Task: estimate the PW91 result for paraelectric TaLiO3 (-2.25% [1-100] uniaxial strain, lateral dimensions fixed).
Answer: E(ε) − E(0) 4.938 meV per atom and uniaxial normal stress (compression negative) -6.705 GPa

Q: What does SevenNet-0 (machine-learned potential) give for TiHf3N4 in Pm-3m, no. 221 ((111) in-plane biaxial strain of -1%)?
A: The E(ε) − E(0) is 2.085 meV per atom and the mean in-plane stress σ∥ (positive = tensile) is -2.981 GPa.

Task: estimate the PET-MAD-S 1.6 (machine-learned potential) result for MoV3Ti4N4 in Pmm2, no. 25 ((010) in-plane biaxial strain of -1.5%).
Answer: E(ε) − E(0) 7.647 meV per atom and mean in-plane stress σ∥ (positive = tensile) -7.296 GPa

Task: estimate the PBEsol+D3(BJ) result for α-MgCl2 in R-3m (+2% biaxial strain in the (0001) plane).
Answer: E(ε) − E(0) 3.681 meV per atom and mean in-plane stress σ∥ (positive = tensile) 1.643 GPa

Q: What does DFT-LDA give for sinoite (Si2N2O) (+2% [100] uniaxial strain, lateral dimensions fixed)?
A: The E(ε) − E(0) is 4.378 meV per atom and the uniaxial normal stress (compression negative) is 6.279 GPa.

Q: What does PBE+D3 give for Ga3In5Se5S3 in Pm, no. 6 (+3% biaxial strain in (001), no Poisson relaxation)?
A: The E(ε) − E(0) is 13.78 meV per atom and the mean in-plane stress σ∥ (positive = tensile) is 2.513 GPa.

Task: estimate the DFT-LDA result for CdHgSSe in P3m1 (+2% biaxial strain in the (0001) plane).
Answer: E(ε) − E(0) 5.763 meV per atom and mean in-plane stress σ∥ (positive = tensile) 1.825 GPa

Q: What does MACE-MPA-0 (machine-learned potential) give for In2ScYN4 in Cm, no. 8 (+4.5% [001]/[010] shear strain)?
A: The E(ε) − E(0) is 7.814 meV per atom and the shearing stress (τ) is 4.221 GPa.

Task: estimate the GFN1-xTB (tight binding) result for AlIn3N4 in Pm, no. 6 (+2% [100] uniaxial strain).
Answer: E(ε) − E(0) 2.190 meV per atom and uniaxial normal stress (compression negative) 2.205 GPa

Q: What does PBE+D3(BJ) give for Sb8Te3Se9 in Pm, no. 6 (+0.5% [010] uniaxial strain)?
A: The E(ε) − E(0) is 0.123 meV per atom and the uniaxial normal stress (compression negative) is 0.295 GPa.

Q: What does PET-MAD-S 1.6 (machine-learned potential) give for CsCl-type RuSi ((110) in-plane biaxial strain of +3%)?
A: The E(ε) − E(0) is 26.69 meV per atom and the mean in-plane stress σ∥ (positive = tensile) is 10.86 GPa.

Q: What does revTPSS give for TiSiGe in C2/m, no. 12 ((001) in-plane biaxial strain of -1.2%) (remark: doubtful: the result may have an error that comes from the set-up or the analysis)?
A: The E(ε) − E(0) is 8.280 meV per atom and the mean in-plane stress σ∥ (positive = tensile) is -3.303 GPa.

Task: estimate the DFT (PBE) result for Ga5P3As2 in R3m, no. 160 ((0001) in-plane biaxial strain of -0.75%).
Answer: E(ε) − E(0) 1.395 meV per atom and mean in-plane stress σ∥ (positive = tensile) -1.278 GPa

Task: estimate the PET-OMat-S (machine-learned potential) result for a 2D sheet of CuI (-3% in-plane uniaxial strain perpendicular to the shortest lattice vector).
Answer: E(ε) − E(0) 3.955 meV per atom and uniaxial stress as force per unit width (positive for tension) -1.021 N/m

Task: estimate the MACE-MPA-0 (machine-learned potential) result for CuAl in R-3m, no. 166 ((0001) in-plane biaxial strain of -2%).
Answer: E(ε) − E(0) 7.088 meV per atom and mean in-plane stress σ∥ (positive = tensile) -4.365 GPa

Task: estimate the SevenNet-l3i5 (machine-learned potential) result for Ni3CdO4 in C2/m, no. 12 (+2.25% [100]/[001] shear strain).
Answer: E(ε) − E(0) 0.844 meV per atom and shearing stress (τ) 1.182 GPa